First-principles data

At the DFT (PBE) level, Ni3Pd (Fm-3m) (at 4 GPa) shows a lattice parameter a of 5.762 Å, a volumetric mass density of 9.806 g/cm^3, an average nearest-neighbor distance of 2.495 Å, a minimum first-shell distance around Pd of 2.495 Å, a largest Pd–ligand distance in the first coordination shell of 2.495 Å and a relative volume variation of -2.119 %.
According to DFT (PBE), ordered Sc0.8Al0.2N (R-3m, rhombohedral) has a lattice parameter a of 3.142 Å, a c lattice constant of 38.32 Å, a volumetric mass density of 4.209 g/cm^3 and an average nearest-neighbor distance of 2.209 Å.
At the DFT (PBE) level, In3PAsSb (Cm, monoclinic) shows a lattice parameter a of 23.00 Å, a b of 4.428 Å, a c lattice constant of 7.682 Å, a volumetric mass density of 5.150 g/cm^3, an average nearest-neighbor distance of 2.655 Å and an angle β between the conventional lattice vectors a and c of 109.4 deg.
At the DFT (PBE) level, MnFe3 (C2/m) (remark: doubtful) shows a lattice parameter a of 8.328 Å, a b of 2.485 Å, a c lattice constant of 4.370 Å, a volumetric mass density of 8.284 g/cm^3, an average nearest-neighbor distance of 2.485 Å and an angle β between the conventional lattice vectors a and c of 99.51 deg.
According to DFT (PBE), PbSrHfSnO6 (Pmmm) (at 12 GPa) has a lattice parameter a of 4.062 Å, a b of 5.701 Å, a c lattice constant of 5.711 Å, a volumetric mass density of 8.638 g/cm^3, an average nearest-neighbor distance of 2.182 Å and a minimum first-shell distance around O of 2.008 Å.
At the DFT (PBEsol) level, ordered ScIn0.5Ga0.5O3 (R3, rhombohedral) (-2.4% uniaxial strain along [11-20]) shows a lattice parameter a of 5.282 Å, a c lattice constant of 14.29 Å, a volumetric mass density of 5.442 g/cm^3, an average nearest-neighbor distance of 2.005 Å, a minimum first-shell distance around In of 2.110 Å and a largest In–ligand distance in the first coordination shell of 2.294 Å.
At the DFT (PBE) level, ordered Sc0.875In0.125N (C2/m, monoclinic) (+0.75% uniaxial strain along [010]) shows a lattice parameter a of 10.15 Å, a b of 4.573 Å, a c lattice constant of 9.071 Å, a volumetric mass density of 4.775 g/cm^3, an average nearest-neighbor distance of 2.233 Å and a minimum first-shell distance around Sc of 2.194 Å.
According to DFT (PBEsol), Li2MnO2F (Cc, monoclinic) (-2% biaxial strain in the (001) plane) has a lattice parameter a of 4.961 Å, a b of 8.566 Å, a c lattice constant of 5.077 Å, a volumetric mass density of 3.918 g/cm^3, an average nearest-neighbor distance of 1.926 Å and a minimum first-shell distance around O of 1.884 Å.
According to DFT (PBE), HfSiC2 (P3m1) has a lattice parameter a of 3.314 Å, a c lattice constant of 16.70 Å, a volumetric mass density of 7.228 g/cm^3, an average nearest-neighbor distance of 1.997 Å, a minimum first-shell distance around Si of 1.887 Å and a largest Si–ligand distance in the first coordination shell of 2.007 Å.
At the r2SCAN meta-GGA level, CrFePtNi (Pmm2, orthorhombic) (-0.75% biaxial strain in the (100) plane) shows a lattice parameter a of 2.719 Å, a b of 3.590 Å, a c lattice constant of 5.224 Å, a volumetric mass density of 11.78 g/cm^3, an average nearest-neighbor distance of 2.493 Å and a minimum first-shell distance around Fe of 2.417 Å.
At the DFT (PBE) level, Ba3WS6 (Fm-3m) (at 4.5 GPa) shows a lattice parameter a of 10.28 Å, a volumetric mass density of 4.826 g/cm^3, an average nearest-neighbor distance of 2.646 Å, a minimum first-shell distance around W of 2.340 Å, a largest W–ligand distance in the first coordination shell of 2.340 Å and a relative volume variation of -7.472 %.
According to DFT (PBE), ordered Sr0.5Ca0.5HfO3 (P4/mmm, tetragonal) has a lattice parameter a of 5.827 Å, a c lattice constant of 4.120 Å, a volumetric mass density of 6.895 g/cm^3 and an average nearest-neighbor distance of 2.230 Å.
At the DFT (PBEsol) level, Li8GeO6 (R-3, rhombohedral) (+0.8% biaxial strain in the (0001) plane) shows a lattice parameter a of 5.374 Å, a c lattice constant of 14.62 Å, a volumetric mass density of 3.055 g/cm^3, an average nearest-neighbor distance of 1.926 Å, a minimum first-shell distance around Ge of 1.961 Å and a largest Ge–ligand distance in the first coordination shell of 1.961 Å.
At the DFT (PBEsol) level, FeNiB2 (Amm2, orthorhombic) (+1% biaxial strain in the (001) plane) shows a lattice parameter a of 3.020 Å, a b of 2.884 Å, a c lattice constant of 7.219 Å, a volumetric mass density of 7.192 g/cm^3, an average nearest-neighbor distance of 1.948 Å and a minimum first-shell distance around Fe of 2.077 Å.
At the DFT (PBEsol) level, CdMnTe2 (Cm) (+0.75% biaxial strain in the (001) plane) shows a lattice parameter a of 7.757 Å, a b of 4.547 Å, a c lattice constant of 7.695 Å, a volumetric mass density of 5.489 g/cm^3, an average nearest-neighbor distance of 2.710 Å and a minimum first-shell distance around Cd of 2.798 Å.
According to DFT (PBEsol), CaHg2Sb2 (I4/mmm, tetragonal) (at 4 GPa) has a lattice parameter a of 4.174 Å, a c lattice constant of 14.61 Å, a volumetric mass density of 8.933 g/cm^3 and an average nearest-neighbor distance of 2.997 Å.
At the DFT (PBE) level, W2MoO9 (Cmmm) (at 7.5 GPa) shows a lattice parameter a of 7.349 Å, a b of 12.70 Å, a c lattice constant of 3.787 Å, a volumetric mass density of 5.711 g/cm^3, an average nearest-neighbor distance of 1.893 Å and a minimum first-shell distance around W of 1.894 Å.
According to r2SCAN meta-GGA, Ti2HfMoC4 (C2/m, monoclinic) (+1.2% uniaxial strain along [010]) has a lattice parameter a of 10.30 Å, a b of 3.160 Å, a c lattice constant of 5.392 Å, a volumetric mass density of 8.036 g/cm^3, an average nearest-neighbor distance of 2.178 Å and a minimum first-shell distance around Hf of 2.243 Å.
At the r2SCAN meta-GGA level, BaSnNb2O6 (P4/mmm, tetragonal) (at 10 GPa) shows a lattice parameter a of 4.006 Å, a c lattice constant of 8.022 Å, a volumetric mass density of 6.937 g/cm^3, an average nearest-neighbor distance of 2.165 Å and a ⟨d_NN⟩ (Sn site, 12-fold coordination) of 2.823 Å.
At the r2SCAN meta-GGA level, a sheet of WMoS3Se (-1.6% uniaxial strain in its plane, at right angles to a shortest lattice vector) shows a lattice parameter a of 3.231 Å, a b of 5.478 Å, an average nearest-neighbor distance of 2.414 Å, a thickness between the outermost atoms of 3.277 Å, a minimum first-shell distance around Mo of 2.403 Å and a largest Mo–ligand distance in the first coordination shell of 2.521 Å.
According to DFT (PBEsol), Nb3MoO8 (C222, orthorhombic) (-0.75% uniaxial strain along [001]) has a lattice parameter a of 5.679 Å, a b of 8.580 Å, a c lattice constant of 5.622 Å, a volumetric mass density of 6.094 g/cm^3, an average nearest-neighbor distance of 1.982 Å and a minimum first-shell distance around O of 1.943 Å.
At the DFT (PBEsol) level, ordered Ba0.5Sr0.5TiO3 (Fm-3m, cubic) shows a lattice parameter a of 7.876 Å, a volumetric mass density of 5.665 g/cm^3, an average nearest-neighbor distance of 2.132 Å, a minimum first-shell distance around Sr of 2.785 Å and a largest Sr–ligand distance in the first coordination shell of 2.785 Å.
According to DFT (PBEsol), Pt5Ir3Si8 (Pm, monoclinic) (at 4.5 GPa) has a lattice parameter a of 5.417 Å, a b of 3.548 Å, a c lattice constant of 11.89 Å, a volumetric mass density of 12.91 g/cm^3, an average nearest-neighbor distance of 2.400 Å and a ⟨d_NN⟩ (Ir site, 10-fold coordination) of 2.617 Å.
At the DFT (PBE) level, ordered In0.8Al0.2P0.8As0.2 (Imm2, orthorhombic) shows a lattice parameter a of 4.176 Å, a b of 4.176 Å, a c lattice constant of 29.54 Å, a volumetric mass density of 4.416 g/cm^3 and an average nearest-neighbor distance of 2.538 Å.